First-principles data

- monoclinic TiV₇O₁₆ in Pm, no. 6: r²SCAN density 4.01 g/cm³, energy above competing phases 10 meV/atom, cohesive energy 6.17 eV/atom, states at Fermi level 0.12 per eV per atom
- trigonal Tl₂Ir₂O₇ (thallium iridate) in P3₁21, no. 152: r²SCAN volume 12.2 Å³/atom
- HoGa2 in Imma, (011) surface: r²SCAN work function 4.33 eV
- Cu4CoIn3Te8 in P-4: revTPSS (remark: the magnetic order is undecided) magnetic moment 0.13 μB/atom
- hexagonal La₅Ge₃ in P6₃/mcm, no. 193, compare: mixture: RPBE band gap in RPBE 0.00 eV [experiment: band gap 0 eV (metallic, no gap)]
- monoclinic SrY₂Sc₇As₂S₈ in C2/m, no. 12: r²SCAN volume 19.8 Å³/atom
- hexagonal PmCd₂F₇ in P6₃/mmc, no. 194: r2SCAN+rVV10 bulk modulus 123 GPa
- monoclinic Mg₆Se₅S in C2/m, no. 12: r²SCAN density 3.98 g/cm³, energy above competing phases 18 meV/atom, cohesive energy 3.65 eV/atom
- tetragonal BaHfN₂ in P4/nmm, no. 129: r²SCAN mean surface energy of the equilibrium shape 0.91 J/m², share of the equilibrium shape on its main form of face 47 %, flatness of the equilibrium shape 1.91, elongation of the equilibrium shape 1, sphericity of the equilibrium shape 0.84, formation energy of a 5 nm particle -1.429 eV per atom
- ZnAu2O4 in Fddd: r2SCAN for the defects, against the other code's G0W0 band edges p-type doping limit above G0W0's valence-band top 1.20 eV, n-type doping limit below G0W0's conduction-band bottom 0.24 eV
- monoclinic LaMoSbO₆ in P2₁/m, no. 11: r²SCAN magnetic moment 0.00 μB/atom
- tetragonal Ba₃CoO₅ in P4/ncc, no. 130, neutral missing O atom: r2SCAN+rVV10 change of the net moment by a vacancy 0.01 μB